DFT results

We ran RPBE//rev-vdW-DF2 on C$_2$H$_6$(ads) → C$_2$H$_5$(ads) + H(ads) on the Ir(111) surface (remark: the reactant is unbound in this method, so this means little) and found that its activation energy from the adsorbed reactant is 0.80 eV.

When a Sb$_{\mathrm{As}}$ center in ZB gallium(III) arsenide (with the pure elements as reservoirs) is calculated with HSE (remark: not checked against measurements), the energy of defect formation with the Fermi level at the gap centre is 0.68 eV, the defect charge state q (E$_F$ at midgap) is 0.00 e and the formation energy E$_f$ of the defect with charge 0 for a Fermi level at the top of the valence band is 0.68 eV.